First-principles data

When a two-dimensional crystal of monoclinic V2PAsS6 (#8) (1 layer) is calculated with PBE+D3(BJ), the theoretical Eg is 0.00 eV.
We ran r2SCAN on a (11-20) slab of 2H-GaAs (8.1 Å film) and found that its theoretical Eg is 1.73 eV. Measurements on bulk GaAs (phase not stated) find a band gap of 1.42 eV (298 K, direct, intrinsic).
When rhombohedral ordered Ge0.25Si0.75 (#160) is calculated with HSE03, the theoretical Eg is 0.95 eV.
We ran HSE06@PBE on monoclinic ordered Sn0.25Ge0.5Si0.25O2 (#3) and found that its theoretical Eg is 3.59 eV.
We ran PBE on a two-dimensional crystal of In3Te2S and found that its theoretical Eg is 1.79 eV.
We ran HSEsol on the (11-20) surface of In2GaAs3 (P3m1) (10.7 Å film) and found that its theoretical Eg is 1.23 eV.
When a (100) slab of monoclinic YNbO4 (#4) (10.2 Å film) is calculated with HSE03, the theoretical Eg is 3.91 eV. Experimentally, bulk YNbO4 (C2/c) has an optical gap of 4.3 eV (luminescence excitation spectrum).
When a (010) slab of monoclinic Pt3S2Se4 (#12) (3.7 Å film) is calculated with PBE, the theoretical Eg is 0.00 eV.
When the (110) surface of CaCrO4 (I41/amd) (10.4 Å film) is calculated with r2SCAN+rVV10 (remark: doubtful), the theoretical Eg is 2.53 eV.
We ran PBEsol on rhombohedral Ba2PCl (#166) and found that its theoretical Eg is 0.92 eV.
When orthorhombic GeS (Pnma) is calculated with HSE06@PBE, the theoretical Eg is 1.66 eV. In the lab, it shows a band gap of 1.8 eV (orthorhombic).
When a (11-20) slab of wurtzite BeTe (4.0 Å film) is calculated with HSE06, the theoretical Eg is 3.77 eV. Experiment gives bulk BeTe (F-43m) a band gap of 2.8 eV.
We ran rev-vdW-DF2 on a two-dimensional crystal of monoclinic NiV2O6 (#12) (2 layers) and found that its theoretical Eg is 0.88 eV.
We ran PBE on a two-dimensional crystal of ordered PbTe0.25Se0.75 and found that its theoretical Eg is 1.06 eV.
When orthorhombic MgPtZn (#74) is calculated with PBE, the theoretical Eg is 0.00 eV.
We ran HSEsol on 2H-AlP and found that its theoretical Eg is 2.59 eV. Measurements on AlP (phase not stated) find a band gap of 2.45 eV (approximate).